Calculated properties

Ra<sub>2</sub>PtPuO<sub>6</sub> [Fm-3m, cubic]; r2SCAN+U; mean Bader charge (Ra): 1.62 e; mean Bader charge (Pt): 1.60 e; mean Bader charge (Pu): 2.38 e; mean Bader charge (O): -1.20 e
SrPdPtBi2 [P21/m]; r2SCAN+rVV10; elastic constant (C44): 20.0 GPa; elastic constant (C55): 15.8 GPa; elastic constant (C66): 19.7 GPa; elastic constant (C15): 9.3 GPa; elastic constant (C25): -3.0 GPa; elastic constant (C35): 1.4 GPa
Mg<sub>16</sub>AgAl<sub>12</sub> [R3m, rhombohedral]; DFT (r2SCAN); plasma frequency: 4.24 eV; rms Fermi velocity: 6.53 ×10⁵ m/s; resistivity times mean free path: 19.4 ×10⁻¹⁶ Ω m²; lowest plasma frequency: 4.05 eV; highest plasma frequency: 4.33 eV; resistivity times mean free path along best axis: 18.8 ×10⁻¹⁶ Ω m²
Fe<sub>3</sub>Pt<sub>2</sub> [Fdd2, orthorhombic]; DFT (r2SCAN); states at Fermi level with spin-orbit coupling: 0.51 per eV per atom; cohesive energy with spin-orbit coupling: 4.99 eV/atom
IrP3O9 [P-1]; GW (G0W0 from r2SCAN); theoretical band gap: 5.40 eV
Zn<sub>2</sub>Ge<sub>2</sub>AsP<sub>3</sub> [C2, monoclinic]; DFT (r2SCAN); elastic constant (C44): 65.9 GPa; elastic constant (C55): 47.0 GPa; elastic constant (C66): 67.3 GPa; elastic constant (C15): -15.4 GPa; elastic constant (C25): 0.9 GPa; elastic constant (C35): 14.8 GPa
SrCo2P2N [I4/mmm]; DFT (r2SCAN); field gradient Vzz (Sr): 0.44 ×10²¹ V/m²; field gradient's asymmetry (Sr): 0.00; quadrupole coupling size (Sr): 3.25 MHz; highest NQR line (Sr): 0.542 MHz; field gradient Vzz (Co): -4.39 ×10²¹ V/m²; field gradient's asymmetry (Co): 0.00
UMo<sub>5</sub>O<sub>16</sub> [P2, monoclinic]; hybrid DFT (HSE06); sizes of the largest moments within atomic spheres (U): 0.92 μB; sizes of the largest moments within atomic spheres (Mo): 0.41 μB